Calculated properties

Calculations on RbAg2SbSe4 (I-42m) with r2SCAN+rVV10 yield an average Bader charge of Rb of 0.80 e, an average Bader charge of Ag of 0.35 e, an average Bader charge of Sb of 1.20 e and an average Bader charge of Se of -0.68 e.